Calculated properties

With HSE06, we obtain for tetragonal BeAg2GeSe4 [I-4] a computed least direct gap of 1.69 eV and a computed band gap with spin-orbit coupling of 1.64 eV.
Calculations on MgB2C2 [Cmce] with HSE06 yield a computed least direct gap of 2.02 eV.
Calculations on trigonal KLiMgTe2 (potassium lithium magnesium telluride) [P3m1] with HSE06 yield a computed least direct gap of 2.63 eV and a computed band gap with spin-orbit coupling of 2.36 eV.
As measured, SnO (P4/nmm) has a smallest direct gap of 2.5 eV. Calculations on orthorhombic SnO (tin oxide) [Cmce] with HSE06 yield a computed least direct gap of 2.40 eV.
With r2SCAN+U, we obtain for trigonal MnZnTeO6 [P-31c] a computed least direct gap of 2.55 eV.
With r2SCANh, we obtain for orthorhombic Mg3WN4 (magnesium tungsten nitride) [Pmn2_1] a computed least direct gap of 4.95 eV, a computed band gap with spin-orbit coupling of 4.82 eV, a density of 5.08 g/cm³ and an energy above competing phases of -144 meV/atom.
With HSE06, we obtain for rhombohedral MgZrN2 (magnesium zirconium nitride) [R-3m] a computed least direct gap of 3.18 eV and a computed band gap with spin-orbit coupling of 2.02 eV.
Calculations on rhombohedral AgIrS2 (silver iridium sulfide) [R-3m] with HSE06 yield a computed least direct gap of 2.13 eV.